First-principles data

B2GP-PLYP-D3(BJ)//ωB97X-D3(BJ) predicts that gaseous Co(acac)(CO) (name: (acetylacetonato)(carbonyl)cobalt) (remark: not checked against measurements; the double hybrid and the other functionals disagree) has an EA_vert of -0.83 eV and an EA (adiabatic) of -0.18 eV.
CCSD(T)//ωB97X-D3(BJ) predicts that gaseous FeI(CO)3 (name: tricarbonyliodoiron) (remark: not checked against measurements; a ground state's spin is unsure; probably a little low, as the bonds to iodine come out too short) has an EA_vert of 1.57 eV.